Simulation summary

crystal; symmetry; system; functional; remark; bulk modulus B0 [GPa]; lab value
MoPdCoNiGe2; P4mm, no. 99; 1/1 SL; PET-OMat-S (machine-learned potential); -; 176; -
Pd2B; Pnnm, no. 58; -; PBEsol; -; 200; -
Zr2Ti2IrCu; P4/mmm, no. 123; 1/1 SL; MACE-MPA-0 (machine-learned potential); -; 141; -
Ti2MgZnGa2; P-3m1, no. 164; 2/2 SL; PBEsol; -; 105; -
Li2Lu2Pd2SiGe; R3m; 1 + 1 superlattice; PBEsol; -; 107; -
MnFeAl4; P4/mmm; -; PET-OMat-S (machine-learned potential); -; 139; -
Zr6PtPd; Pm-3; -; PET-OMat-S (machine-learned potential); -; 116; -
CaZnBiH; P3m1, no. 156; -; PET-OMAD-S+D3(BJ) (machine-learned potential); -; 50; -
Zr4CoRh; P4/mmm, no. 123; 1/1 SL; MACE-MPA-0 (machine-learned potential); -; 145; -
Ca2Cu2BiSb; P-4m2, no. 115; 1/1 SL; PBEsol; -; 59; -
Zr4IrCu; P4/mmm, no. 123; -; MACE-MPA-0 (machine-learned potential); -; 146; -
NiO; P42/mmc; -; PBEsol; -; 211; NiO (NaCl type, Fm-3m): bulk modulus 196 GPa
PbCu2O3; Pmmn, no. 59; -; SevenNet-l3i5 (machine-learned potential); -; 31; -
Ni2N; Pnnm, no. 58; -; SevenNet-0 (machine-learned potential); doubtful: it relaxed to a cell whose proportions differ from the given one's by over 8%; 217; -
Sc6Ru4FeCo; P4/mmm, no. 123; 1/1 SL; MACE-MPA-0 (machine-learned potential); -; 125; -
SrMgPH; P-6m2, no. 187; -; PET-OMat-S (machine-learned potential); -; 49; -